DFT results

Q: What does r²SCAN give for the (110) surface of BeCN2 (I-42d) (8.1 Å film)?
A: The ionization potential (IP) is 6.81 eV.

Task: estimate the GGA-PBEsol result for a (110)-oriented ordered NaCl$_{0.8}$Br$_{0.2}$ surface (C2/m) (15.1 Å thick film).
Answer: ionization potential (IP) 6.34 eV

Task: estimate the rVV10 result for a 2D slab of S7 Se3 Sn3 Zr2 (Cm) (2 monolayers).
Answer: ionization potential (IP) 6.32 eV

Q: What does mTASK give for a (100)-oriented α-sodium monouranate surface (14.2 Å thick film)?
A: The ionization potential (IP) is 5.37 eV.

As measured, ZnTe (cubic) has an ionisation energy of 5.76 eV (298 K, photoelectric threshold).
Task: estimate the PBEsol+D3(BJ) result for the (010) face of zinc telluride (ZnTe) (Pmmn) (6.6 Å thick film).
Answer: ionization potential (IP) 5.32 eV

Q: What does HSE06+D3(BJ) give for a 2D slab of platinum tin niobium sulfide (PtSn$_{2}$Nb$_{2}$S$_{10}$) (Cm) (1 monolayer)?
A: The ionization potential (IP) is 5.93 eV.

Task: estimate the HSE result for the (11-20) surface of BaFeTeO6 (P312) (10.2 Å film).
Answer: ionization potential (IP) 7.70 eV

Q: What does r²SCAN give for a (110)-oriented B1 K3 P2 surface (C2/c) (12.3 Å thick film)?
A: The ionization potential (IP) is 2.93 eV.

Q: What does GGA-PBEsol give for the (110) face of thallium indium bromide (Tl$_{4}$InBr$_{5}$) (I4/m) (22.0 Å thick film)?
A: The ionization potential (IP) is 4.82 eV.

Task: estimate the TM result for a 2D slab of ordered In$_{0.5}$Ga$_{0.5}$S$_{0.5}$Te$_{0.5}$ (R3m) (2 monolayers) (remark: doubtful).
Answer: ionization potential (IP) 5.98 eV

Task: estimate the r2SCAN+rVV10 result for the (110) face of calcium yttrium selenide (CaY$_{2}$Se$_{4}$) (Imma) (11.6 Å thick film).
Answer: ionization potential (IP) 5.48 eV

Q: What does GGA-PBEsol give for a (11$\bar{2}$0)-oriented Cs1 La1 S1 Te1 surface (R3m) (4.5 Å thick film)?
A: The ionization potential (IP) is 4.66 eV.

Q: What does BEEF-vdW give for a (100)-oriented As1 Cu2 Ga1 Se4 surface (I$\bar{4}$2m) (5.7 Å thick film)?
A: The ionization potential (IP) is 6.00 eV.

Q: What does LDA+U give for a 2D slab of I1 N1 U1 (P4/nmm) (1 monolayer)?
A: The ionization potential (IP) is 4.93 eV.

Q: What does DFT-LDA give for the (110) face of cadmium cyanamide (CdCN$_{2}$) (I$\bar{4}$2d) (6.9 Å thick film)?
A: The ionization potential (IP) is 6.32 eV.

Q: What does GGA-PBEsol give for a (100)-oriented Ag2 Ge1 Hg1 Te4 surface (I$\bar{4}$2m) (9.5 Å thick film)?
A: The ionization potential (IP) is 5.18 eV.

Task: estimate the DFT-LDA result for the (010) face of rubidium mercury indium telluride (RbHg$_{2}$InTe$_{4}$) (I222) (13.2 Å thick film).
Answer: ionization potential (IP) 5.63 eV

Q: What does r²SCAN give for a 2D slab of ordered PtSe$_{1.5}$Te$_{0.5}$ (P2/m) (1 monolayer)?
A: The ionization potential (IP) is 5.45 eV.

Q: What does HSE give for the (11-20) surface of RbCoBiCl6 (P312) (13.4 Å film)?
A: The ionization potential (IP) is 7.44 eV.

Task: estimate the GGA-PBEsol result for the (11-20) surface of InMnGaF6 (P312) (5.4 Å film).
Answer: ionization potential (IP) 5.08 eV

Task: estimate the vdW-DF result for Tl substituting for Sn in a sheet of SnPS3 (25% Tl) (remark: doubtful).
Answer: ionization potential (IP) 5.60 eV

Q: What does HSE give for a (110)-oriented intermetallic LaNiBi surface (F$\bar{4}$3m) (4.7 Å thick film)?
A: The ionization potential (IP) is 3.40 eV.

Q: What does rVV10 give for a 2D slab of Bi2 Sb1 Sc1 Se6 (Cm) (2 monolayers) (remark: doubtful)?
A: The ionization potential (IP) is 5.93 eV.

Q: What does HSE12s give for a 2D slab of Cl6 Cu2 Te1?
A: The ionization potential (IP) is 7.14 eV.